Computed values

Crystal  Space group  Functional  Bulk modulus [GPa]
Pr(CN2)F  Cmcm  r2SCAN+rVV10  117
ZrFe4Al8  I4/mmm  DFT (r2SCAN)  128
Sc2RuZn3  R-3m  DFT (r2SCAN)  120
Ag8Mg3Ga4IrF28  Pm  DFT (r2SCAN)  54
DyMn6Ge6  P6/mmm  DFT (r2SCAN)  134
HgTi3N2  P63/mmc  DFT-PBEsol  188
ZrFe5Si3  Pnma  DFT (r2SCAN)  153
Y2Ni4GaGe3  P-4m2  r2SCAN+rVV10  138